Q: What does r2SCAN give for the (100) Pb4S2SeTe surface (space group C2/m, No. 12) (film thickness 14.1 Å)?
A: The average nearest-neighbour interatomic distance is 2.823 Å, the film thickness (nucleus to nucleus) is 14.04 Å and the shortest nearest-neighbor distance is 2.623 Å.

Task: estimate the PBE result for the (110) TiGeSi surface (space group F222, No. 22) (film thickness 6.4 Å).
Answer: average nearest-neighbour interatomic distance 2.474 Å, film thickness (nucleus to nucleus) 6.006 Å and shortest nearest-neighbor distance 2.424 Å

Q: What does PBEsol give for a (100)-oriented slab of Pt2GeSi (thickness ≈ 10 Å, indexed as {110} in the underlying tetragonal cell, Ti substituted for the outermost Ge)?
A: The average nearest-neighbour interatomic distance is 2.446 Å, the out-of-plane distance between the outermost atoms is 7.593 Å and the distance from a substituent to the closest unsubstituted atom of the slab is 2.435 Å.

Q: What does PBE give for the (0001) surface of beta-Ge3N4 (space group P63/m) (7.8 Å film)?
A: The average nearest-neighbour interatomic distance is 1.825 Å, the film thickness (nucleus to nucleus) is 6.943 Å and the shortest nearest-neighbor distance is 1.757 Å.

Q: What does PBEsol give for the (11-20) surface of In3PAs2 (space group P3m1) (8.5 Å film)?
A: The average nearest-neighbour interatomic distance is 2.572 Å, the film thickness (nucleus to nucleus) is 7.064 Å and the shortest nearest-neighbor distance is 2.517 Å.

Task: estimate the PBEsol result for the (110) VNiP surface (space group F-43m, No. 216) (film thickness 5.7 Å).
Answer: average nearest-neighbour interatomic distance 2.282 Å, film thickness (nucleus to nucleus) 3.877 Å and shortest nearest-neighbor distance 2.229 Å

Task: estimate the PBE result for a (100)-oriented slab of TiNiSi2 (around 8 Å in thickness, indices relative to the ordered structure's axes, outermost Ti exchanged for Nb).
Answer: average nearest-neighbour interatomic distance 2.404 Å, out-of-plane distance between the outermost atoms 6.066 Å and distance from a substituent to the closest unsubstituted atom of the slab 2.502 Å

Task: estimate the r2SCAN result for the (100) β-BeO surface (film thickness 11.5 Å).
Answer: average nearest-neighbour interatomic distance 1.579 Å, film thickness (nucleus to nucleus) 9.595 Å and shortest nearest-neighbor distance 1.503 Å

Task: estimate the PBEsol result for the (10-10) w-BN surface (space group P63mc, No. 186) (film thickness 11.0 Å).
Answer: average nearest-neighbour interatomic distance 1.510 Å, film thickness (nucleus to nucleus) 9.417 Å and shortest nearest-neighbor distance 1.391 Å

Task: estimate the PBEsol result for the (010) surface of CsI3 (space group Pnma) (17.0 Å film).
Answer: average nearest-neighbour interatomic distance 3.130 Å, film thickness (nucleus to nucleus) 13.75 Å and shortest nearest-neighbor distance 2.880 Å

Task: estimate the PBEsol result for the (10-10) HgS surface (space group P63mc, No. 186) (film thickness 10.8 Å).
Answer: average nearest-neighbour interatomic distance 2.426 Å, film thickness (nucleus to nucleus) 10.72 Å and shortest nearest-neighbor distance 2.322 Å

Q: What does PBE give for the (110) surface of InN (space group F-43m) (14.3 Å film)?
A: The average nearest-neighbour interatomic distance is 2.157 Å, the film thickness (nucleus to nucleus) is 12.61 Å and the shortest nearest-neighbor distance is 2.086 Å.

Q: What does r2SCAN give for the (101) tetragonal Zr2Fe surface (film thickness 8.3 Å)?
A: The average nearest-neighbour interatomic distance is 2.521 Å, the film thickness (nucleus to nucleus) is 6.870 Å and the shortest nearest-neighbor distance is 2.460 Å.

Q: What does PBE give for the (110) AgNiAl surface (space group I4mm, No. 107) (film thickness 8.5 Å)?
A: The average nearest-neighbour interatomic distance is 2.486 Å, the film thickness (nucleus to nucleus) is 6.544 Å and the shortest nearest-neighbor distance is 2.326 Å.

Task: estimate the PBE result for the (11-20) Ca3SSe2 surface (space group P-6m2, No. 187) (film thickness 4.1 Å).
Answer: average nearest-neighbour interatomic distance 2.746 Å, film thickness (nucleus to nucleus) 2.224 Å and shortest nearest-neighbor distance 2.697 Å

Task: estimate the LDA result for the (10-10) TiS surface (space group P63/mmc, No. 194) (film thickness 5.5 Å).
Answer: average nearest-neighbour interatomic distance 2.366 Å, film thickness (nucleus to nucleus) 4.654 Å and shortest nearest-neighbor distance 2.347 Å

Task: estimate the PBE result for the (11-20) In4As3Sb surface (space group P3m1, No. 156) (film thickness 6.7 Å).
Answer: average nearest-neighbour interatomic distance 2.686 Å, film thickness (nucleus to nucleus) 5.265 Å and shortest nearest-neighbor distance 2.636 Å

Q: What does PBEsol give for the (100) CoNiSi4 surface (space group C2/m, No. 12) (film thickness 12.3 Å)?
A: The average nearest-neighbour interatomic distance is 2.280 Å, the film thickness (nucleus to nucleus) is 10.59 Å and the shortest nearest-neighbor distance is 2.244 Å.

Q: What does PBE give for the (010) ZrGe surface (space group Pnma, No. 62) (film thickness 3.9 Å)?
A: The average nearest-neighbour interatomic distance is 2.690 Å, the film thickness (nucleus to nucleus) is 2.275 Å and the shortest nearest-neighbor distance is 2.591 Å.

Task: estimate the PBEsol result for the (11-20) Bi-I surface (film thickness 11.3 Å).
Answer: average nearest-neighbour interatomic distance 2.984 Å, film thickness (nucleus to nucleus) 8.741 Å and shortest nearest-neighbor distance 2.923 Å

Task: estimate the PBE+D3(BJ) result for a 2D form of NbMoSe4 (space group Cm, No. 8) (2-layer).
Answer: average nearest-neighbour interatomic distance 2.547 Å, out-of-plane distance between the outermost atoms 9.616 Å and average interlayer spacing 6.212 Å

Q: What does PBEsol give for a 2D form of HfTiV2O8?
A: The average nearest-neighbour interatomic distance is 1.960 Å, the out-of-plane distance between the outermost atoms is 1.950 Å, the lattice parameter a is 6.015 Å, the b-axis length is 10.38 Å, the average bond length from Ti to its 6 closest atoms is 1.975 Å and the average bond length from Hf to its 6 closest atoms is 2.062 Å.

Q: What does PBEsol give for the (110) surface of TiWCr2C2 (space group P4mm) (6.4 Å film) (remark: doubtful)?
A: The average nearest-neighbour interatomic distance is 1.974 Å, the film thickness (nucleus to nucleus) is 4.568 Å and the shortest nearest-neighbor distance is 1.901 Å.

Task: estimate the PBEsol result for a (10-10)-oriented slab of TaMo3N4 (thickness of about 7 Å, with substitution of the outermost N by C).
Answer: average nearest-neighbour interatomic distance 2.102 Å, out-of-plane distance between the outermost atoms 6.383 Å and distance from a substituent to the closest unsubstituted atom of the slab 2.044 Å

Q: What does PBEsol give for the (001) PbI2 surface (space group P42/mnm, No. 136) (film thickness 7.1 Å)?
A: The average nearest-neighbour interatomic distance is 3.097 Å, the film thickness (nucleus to nucleus) is 4.593 Å and the shortest nearest-neighbor distance is 3.039 Å.

Task: estimate the PBEsol result for the (100) Co6Pd surface (space group C2/m, No. 12) (film thickness 7.8 Å).
Answer: average nearest-neighbour interatomic distance 2.355 Å, film thickness (nucleus to nucleus) 7.186 Å and shortest nearest-neighbor distance 2.261 Å

Task: estimate the PBE result for the (10-10) SiPb surface (space group P63mc, No. 186) (film thickness 7.7 Å).
Answer: average nearest-neighbour interatomic distance 2.696 Å, film thickness (nucleus to nucleus) 5.783 Å and shortest nearest-neighbor distance 2.666 Å

Q: What does PBE+D3(BJ) give for a 2D form of TaRhTe4 (space group Pmn21, No. 31) (2-layer)?
A: The average nearest-neighbour interatomic distance is 2.694 Å, the out-of-plane distance between the outermost atoms is 10.48 Å and the average interlayer spacing is 6.476 Å.

Task: estimate the PBE result for the (100) rutile WO2 surface (space group P42/mnm, No. 136) (film thickness 12.5 Å).
Answer: average nearest-neighbour interatomic distance 1.946 Å, film thickness (nucleus to nucleus) 12.57 Å and shortest nearest-neighbor distance 1.874 Å

Q: What does PBE+D3(BJ) give for a 2D form of ZrTiSe3Te (space group Pm, No. 6) (number of layers: 1)?
A: The average nearest-neighbour interatomic distance is 2.625 Å, the out-of-plane distance between the outermost atoms is 3.509 Å, the lattice parameter a is 3.628 Å and the b-axis length is 6.374 Å.

Task: estimate the PBE result for the (100) SnSiO4 surface (space group P-421m, No. 113) (film thickness 6.8 Å).
Answer: average nearest-neighbour interatomic distance 1.756 Å, film thickness (nucleus to nucleus) 6.550 Å and shortest nearest-neighbor distance 1.651 Å

Task: estimate the PBE result for the (001) TaNb2CN2 surface (space group Immm, No. 71) (film thickness 4.7 Å).
Answer: average nearest-neighbour interatomic distance 2.145 Å, film thickness (nucleus to nucleus) 3.032 Å and shortest nearest-neighbor distance 2.107 Å